Task: estimate the PBE+D3(BJ) result for Ge substituting for Ga (next to 1 Ga and 3 S) in Ga2SeS (P-6m2) (1 in 16).
Answer: cell length a 3.713 Å, unit-cell parameter c 15.64 Å, mean distance between the dopant and its 4 nearest neighbours 2.474 Å and change in cell volume per atom 0.696 %

Task: estimate the PBE+D3(BJ) result for a freestanding sheet of MoSeTe (P-3m1, no. 164) (3-layer-thick film).
Answer: calculated E$_g$^dir 1.307 eV